Simulation summary

crystal & space group & method & resistivity times mean free path along worst axis [×10⁻¹⁶ Ω m²] \\
\hline
HfVB$_2$ & Amm2, no. 38 & r²SCAN & 24.8 \\
Sr2Pt4BiSb3 & P-4m2 & r²SCAN & 44.9 \\
Ag$_2$AuF$_8$ & C2/m, no. 12 & r²SCAN & 172 \\
LuPt$_2$Si & Pnma, no. 62 & r²SCAN & 35.9 \\
TiNiAl2 & P4/mmm & r²SCAN & 25.7 \\
HfZrCu$_6$ & R$\bar{3}$, no. 148 & r²SCAN & 14.5 \\
Zr$_6$As$_2$S & C2/m, no. 12 & r²SCAN & 30.2 \\
Sc3Mg2Co & Cmmm & r²SCAN & 21.7 \\